compound & space group & system & functional & result \\
\hline
Y$_{6}$Ge$_{2}$As$_{3}$Se & P$\bar{1}$ & neutral B interstitial defect, 36 atoms/cell & DFT (PBEsol) & mean density of states in a window of roughly ±0.4 eV centred on E$_{F}$ 0.282 states/eV per atom \\
Zr3Ti3GaSb2 & P-62m & Pb substituting for Sb, 1 in 6 & optB88-vdW & mean density of states in a window of roughly ±0.4 eV centred on E$_{F}$ 0.698 states/eV per atom \\
Ba2Cu3BiO6 & P4/mmm & - & r2SCAN meta-GGA & mean density of states in a window of roughly ±0.4 eV centred on E$_{F}$ 0.441 states/eV per atom \\
Ni5GeSi & P4/mmm & Bi substituting for Ge, 1 in 4 & r2SCAN+SOC & mean density of states in a window of roughly ±0.4 eV centred on E$_{F}$ 0.393 states/eV per atom \\
TiTa$_{2}$Nb$_{3}$Ge$_{3}$ & R3 & - & r2SCAN meta-GGA & mean density of states in a window of roughly ±0.4 eV centred on E$_{F}$ 0.490 states/eV per atom; elastic constant C$_{11}$ 164.4 GPa; elastic constant C$_{12}$ 131.4 GPa; elastic constant C$_{13}$ 136.8 GPa; elastic constant C$_{33}$ 248.5 GPa; elastic constant C$_{44}$ 63.57 GPa \\
CaCuSb & P6$_{3}$/mmc & neutral vacancy on the Cu sublattice, 24 atoms/cell & optB88-vdW & mean density of states in a window of roughly ±0.4 eV centred on E$_{F}$ 0.203 states/eV per atom \\
Mo$_{2}$Ga$_{2}$C & P6$_{3}$/mmc & Ge-for-Ga substitution, 1 of 16 replaced & rev-vdW-DF2 & mean density of states in a window of roughly ±0.4 eV centred on E$_{F}$ 0.430 states/eV per atom \\
Ti$_{2}$Ru$_{3}$Ga & P$\bar{3}$m1 & neutral vacancy on the Ru sublattice (next to 3 Ga and 5 Ti), 36 atoms/cell & HSE06 hybrid DFT & mean density of states in a window of roughly ±0.4 eV centred on E$_{F}$ 0.394 states/eV per atom \\